Simulation summary

| Compound | Case | Theory | Remark | Result |
|---|---|---|---|---|
| Cl substituting for Al at the metastable form of the coincidence interface of Al-terminated θ-CuAl2(001) with N-terminated WC-type TaN(0001) | one solute atom per 1.08 nm², matched at 3:15 surface cells, rotated by 15°, TaN strained by 0.1% and -3.7% | r²SCAN | not checked against measurements; an idealized interface, with no sites tried inside the TaN; the clean interface may be only metastable; may depend strongly on the coverage; a lower structure may exist; the solute relaxes over 1 Å off that site | solute binding energy at the most stable site relative to a substitutional site in bulk CuAl₂, negative if bound -0.97 eV |
| substitutional Zn on the Cu sublattice at the Σ5 (310)/[001] STGB in θ-CuAl₂ | substituting for Cu 2.0 Å from the boundary plane, one solute atom per 0.91 nm² | r²SCAN | not checked against measurements | segregation energy relative to a substitutional site in bulk CuAl₂ (negative = favorable segregation) -0.02 eV |